{"compound": "amorphous InGaZnO4 (cooled at 270 K/ps)", "system": "O atom (bonded to 1 In and 3 Zn; 3.91 Å from the defect) at an O vacancy holding one H (charge +1; as H on metal; the missing O was bonded to 2 In and 2 Zn; nearest metals Zn at 2.0 Å, Zn at 2.0 Å, In at 2.1 Å, Zn at 3.2 Å and Ga at 3.3 Å)", "method": "r2SCAN", "remark": "not checked against measurements; a learned potential made the glass; includes a lasting rearrangement of the glass; without the cell's charged background, about 0.2 eV higher per unit of positive charge; with the core hole its sign may differ", "O 1s binding energy shift without final-state effects, relative to the O average in the defect-free film [eV]": -0.11, "initial-state oxygen 1s core-electron binding energy minus that of the same atom without the defect [eV]": -0.06}